Crystal & Symmetry & Case & Functional & Result \\
\hline
cubic osmium titanium silicide (Os$_{2}$TiSi) & Fm$\bar{3}$m & - & r²SCAN+rVV10 & E$_{f}$ -0.70 eV atom⁻¹ \\
orthorhombic As1 S1 Si1 & Pnna & - & HSE06+D3 & calculated minimum direct band gap 3.13 eV; calculated electronic band gap E$_{g}$ with SOC included 2.81 eV; ρ$_{calc}$ 3.46 g/cm^3; energy relative to competing phases 4 meV atom⁻¹ \\
TlYSe2 & I4/mcm & - & HSE06+D3 & magnetic moment 0.00 Bohr magnetons per atom \\
orthorhombic In3 Sb1 Se3 & Pnma & (1 1 1) slab & r²SCAN+rVV10 & specific surface energy 0.57 J m-2 \\
monoclinic As1 Na1 Pt1 S2 & P2$_{1}$ & (0 0 1) slab, against: InP & band alignment (HSE06, as a correction to r²SCAN+rVV10) & conduction-band discontinuity ΔE$_{C}$ with respect to InP (HSE06 hybrid functional) 1.83 eV; hole barrier height Φ$_{h}$ from InP (HSE06) -0.69 eV; lowest carrier injection barrier from InP calculated with the HSE06 hybrid functional -0.69 eV \\
rhombohedral barium beryllium oxide (Ba$_{3}$BeO$_{4}$) & R$\bar{3}$c & (0001) slab & r2SCAN meta-GGA & ionization energy 3.30 eV \\
tetragonal tin selenide (SnSe$_{2}$) & I$\bar{4}$2d & - & r²SCAN+rVV10 & G-modulus 11 GPa; elastic modulus 28 GPa \\
hexagonal intermetallic ErPt$_{2}$Ga & P6$_{3}$/mmc & (10$\bar{1}$1) slab & r2SCAN meta-GGA & electron work function 3.47 eV \\
PbVO3(OH) & P-1 & - & r²SCAN+rVV10 & V/N 13.7 Å3/atom \\
TiV2O7 & R-3 & - & r²SCAN+U & magnetic moment 0.00 Bohr magnetons per atom \\
orthorhombic platinum gallium silicide (Pt$_{3}$GaSi$_{5}$) & Imm2 & (0 5 1) slab & r2SCAN meta-GGA & specific surface energy 1.06 J m-2 \\
cubic Al1 Re3 Ta7 Ti4 W1 & Fm$\bar{3}$m & - & DFT (PBEsol) & bulk modulus K 206 GPa \\